DFT-r2SCAN run on rhombohedral potassium cadmium phosphide KCd₄P₃ (R3̄m) (remark: without LO-TO splitting) finished: top optical phonon = 270 cm⁻¹